Calculated properties

According to LDA, Cr8V(100) in I4/mmm (17.0 Å thick) (remark: doubtful: a missing or small moment may come from starting with too little spin, or none) has a work function of 4.14 eV.
At the r2SCAN level, the neutral Sb(Sc) defect (site 1 of 2) in a sheet of Bi2Sc2Sb2Te9 (30 atoms per supercell) shows a theoretical widest gap near the Fermi level of 1.173 eV and a theoretical gap between filled and empty levels of 1.173 eV.
At the r2SCAN level, Ni2Mo2NbTi7 in I4mm shows an energy of formation of -0.11 eV/atom.
According to optPBE-vdW, a (110)-oriented film of AlIr2W (thickness: approx. 10 Å) has a density of states within about 0.2 eV of the Fermi level of 0.669 states/eV per atom.
According to DD-PBE0, vanadium on the Mo site in MoRb2OBr5 in I4mm (1 of 4 replaced) has a theoretical widest gap near the Fermi level of 2.773 eV, a theoretical gap between filled and empty levels of 2.773 eV, a net spin moment of the cell of 3 μB and a largest spin moment on one atom of 0.919 μB.
According to r2SCAN, the Au(Si) defect in α-quartz silica (16.7% Au-doped) has a net spin moment of the cell of 1 μB and a largest spin moment on one atom of 0.269 μB.
At the HSEsol level, hexagonal InNi3 shows a density of states within about 0.4 eV of the Fermi level of 0.371 states/eV per atom, a spin polarisation near the Fermi level of -33.89 % and a largest spin moment on one atom of 0.666 μB.
At the PBEsol level, Co3RhRu in Cm shows a volume of 11.5 Å³/atom.